Calculated properties

Within r2SCAN, Cs3ReH8 (I-42m) is found to have an energy separation between the two highest valence bands of 2.66 eV.